Computed values

According to GGA-PBEsol, Ga$_{2}$Al$_{2}$P$_{3}$As (space group Pm) (uniaxial strain ∥ [100]: +2.4%) has a longest center-to-vertex distance in the Ga coordination polyhedron of 2.455 Å and an average strain perpendicular to the loading direction of -0.570 %.

According to GGA-PBE, Ga$_{3}$AlO$_{6}$ (space group Cm) (at a pressure of 7.5 GPa) has a longest center-to-vertex distance in the Ga coordination polyhedron of 2.061 Å and a relative volume variation of -4.166 %.

According to GGA-PBE, Ga$_{3}$Al$_{3}$N$_{5}$As (space group Cm) (-1% isotropic strain within the (001) plane) has a longest center-to-vertex distance in the Ga coordination polyhedron of 2.043 Å and a (001) out-of-plane strain of 0.796 %.

At the GGA-PBEsol level, Cu$_{6}$GaPb (space group Pmm2) shows a longest center-to-vertex distance in the Ga coordination polyhedron of 2.814 Å.

According to PBE+D3(BJ), Ga$_{2}$B$_{2}$N$_{3}$P (space group Pmm2) (at a pressure of 6 GPa) has a longest center-to-vertex distance in the Ga coordination polyhedron of 1.959 Å and a relative volume variation of -6.623 %.

According to GGA-PBEsol, InGaAl2N4 (space group Cm) (-1.2% uniaxial strain along [010]) has a longest center-to-vertex distance in the Ga coordination polyhedron of 1.991 Å and an average strain perpendicular to the loading direction of 0.310 %.

According to GGA-PBE, Ga$_{3}$Al$_{3}$NAs$_{5}$ (space group Pmm2) (-0.8% isotropic strain within the (001) plane) has a longest center-to-vertex distance in the Ga coordination polyhedron of 2.452 Å and a (001) out-of-plane strain of 0.744 %.

At the GGA-PBEsol level, Li2Ga2Se3S (space group Cm) (-1% biaxial strain in the (001) plane) shows a longest center-to-vertex distance in the Ga coordination polyhedron of 2.554 Å and a (001) out-of-plane strain of 1.021 %.